Simulation summary

formula & space group & method & alloy formation enthalpy from the Fm$\bar{3}$m parent compounds Li$_{2}$S and Li$_{2}$Se [meV/atom] \\
\hline
Li$_{4}$SeS & P4/mmm, No. 123 & MACE-MPA-0 (machine-learned potential) & 9.193 \\